Compound	System	Theory	Remark	Lowest of the three principal elastic dipole components, charge -2, Fermi level pinned to the VBM (positive = lattice dilation) [eV]	P2 (principal elastic dipole components ordered P1 ≤ P2 ≤ P3, positive = expansive), q = -2, EF = E_VBM [eV]	Elastic dipole tensor, max. principal value (q = -2, EF at VBM, > 0 for expansion) [eV]
alpha-Al₂O₃	Hf–vacancy complex (HfAl–VAl), in its lowest form at each charge	r²SCAN	not checked against measurements	17.3	19.4	28.4